Simulation summary

1. NaBiMgBr6 in P-31c: r²SCAN+SOC valence-band spin splitting Δ<sub>v</sub> 0.00 meV, valence-band spin-splitting constant 0.00 eV Å, spin-splitting energy ΔE (CB) 0.00 meV, linear spin-splitting coefficient of the conduction band 0.00 eV Å
2. rhombohedral Br<sub>6</sub>GaNa<sub>2</sub>Pu in R3, #146: r²SCAN+rVV10 ΔE<sub>hull</sub> 70 meV/atom, cohesion energy 3.35 eV per atom, density ρ 4.38 g/cc, formation energy with SOC -1.546 eV per atom
3. hexagonal IrSn<sub>2</sub>Y<sub>6</sub> in P-62m, #189: DFT-r2SCAN shortest Y–Ir distance 2.92 angstrom, shortest Y–Sn distance 3.18 angstrom
4. rhombohedral CaSSeY in R3m, #160: DFT-r2SCAN bulk modulus K 72 GPa
5. orthorhombic AgBr<sub>2</sub>ClTl<sub>2</sub> in Cmc2<sub>1</sub>, #36: DFT-HSE06 calculated direct band gap 3.29 eV, calculated E<sub>g</sub> (with SOC) 3.03 eV, calculated lowest direct energy gap with spin–orbit effects 3.03 eV
6. Cs2BaThSe4 in P2/m: r²SCAN+rVV10 conduction-band effective mass along b 0.43 mₑ, electron effective mass along [101] 0.57 mₑ, electron m* at 4° relative to [10−1] 2.0 mₑ
7. PbMgHgF6 in P-31c: DFT-HSE06 calculated direct band gap 4.69 eV, calculated E<sub>g</sub> (with SOC) 4.28 eV, calculated lowest direct energy gap with spin–orbit effects 4.60 eV
8. orthorhombic Pd<sub>2</sub>SiSr<sub>2</sub> in Fdd2, #43: DFT-r2SCAN L* 77, colour parameter a* 0.00, colour coordinate b* 9, chroma C* 9